First-principles data

With r2SCAN+rVV10, we obtain for adsorbed SiH$_{4}$ on the Si$_{0.5}$Ge$_{0.5}$(100)-2×1 surface with singly Cl-terminated dimers (one Cl per dimer atom) (intact molecule, surface coverage 0.82 nm^-2) (remark: one random arrangement of the alloy) a shortest nonbonded Si···Cl distance between adsorbate Si and surface Cl of 3.62 angstrom and a largest change in d(Si–H) from the free to the adsorbed molecule of 0.002 angstrom.